- triclinic ScTi9N9 [P-1]: DFT-r2SCAN magnetic moment 0.00 μB per atom
- monoclinic CaLaAlHfO6 [P2_1]: DFT-r2SCAN magnetic moment 0.00 μB per atom